Simulation summary

We ran r2SCAN on Cu4FeS4 in I-42m and found that its d(log moment)/d(log volume) is 0.13 and its bulk modulus B is 85.5 GPa.

When Ti3Ta3Sn2 in R32, #155 is calculated with r2SCAN, the d(log moment)/d(log volume) is 3.02 and the bulk modulus B is 147 GPa.